triclinic N2H8S2O5 (space group P1)
functional: r²SCAN+D4
net spin moment: 0.0 μB/atom

rhombohedral CrRh2VO6 (chromium rhodium vanadium oxide) (space group R3), start: r²SCAN
functional: G0W0 from r²SCAN
fundamental gap from single-shot GW on top of r²SCAN: 1.25 eV
minimum direct quasiparticle gap within a single spin channel (G_0W_0, r²SCAN starting point): 1.28 eV
exchange splitting of the conduction band minimum from G0W0 on top of r2SCAN: 0.19 eV
quasiparticle spin splitting of the VB edge in r²SCAN-based G_0W_0: 1.12 eV

tetragonal Ti-Nb compound TiNb2 (space group P4/mmm)
functional: DFT (PBE)
volume: 18 Å3/atom

rhombohedral LiNiF3 (lithium nickel fluoride) (space group R3c)
functional: r²SCAN+U
largest altermagnetic band splitting: 0.11 eV
energy of the lowest non-altermagnetic order relative to the lowest altermagnetic order: 6.5 meV per magnetic atom

orthorhombic CsSmZnTe3 (cesium samarium zinc telluride) (space group Cmcm)
functional: DFT (PBE)
remark: 4f moments left out
net spin moment: 0.0 μB/atom

vacancy-ordered double perovskite MoRb2Cl6
functional: DFT (PBE)
maximum atomic magnetic moment μ_max: 1.34 Bohr magnetons
saturation magnetic polarisation Js: 0.09 T
Fermi-level spin polarization magnitude: 100 %
ferromagnetic stabilization energy relative to the lowest competing magnetic order: 27 meV per magnetic atom

trigonal He2MoS2 (space group P3m1)
functional: hybrid DFT (HSE06)
calculated minimum direct energy gap: 2.16 eV

Pb5O2F6 (space group Cm)
functional: DFT (PBE)
volume: 24 Å3/atom

rhombohedral Ac2NiTiO6 (actinium nickel titanium oxide) (space group R-3)
functional: DFT (r2SCAN)
ΔHf: -3.2 eV atom⁻¹

monoclinic CuCl2 (copper chloride) (space group P21/c)
functional: DFT (r2SCAN)
ΔHf: -0.7 eV atom⁻¹
measured: CuCl2 (C2/m): formation enthalpy = -51.63 kcal/mol

MgCu2-type Fe2Sc
functional: DFT (PBE)
ρ: 6.19 g/cc
energy above the convex hull of competing phases: -115 meV per atom
E_coh: 4.93 eV atom⁻¹
density of states at the Fermi level: 0.78 per eV per atom

triclinic S2O3F2 (space group P1)
functional: r²SCAN+D4
volume: 17 Å3/atom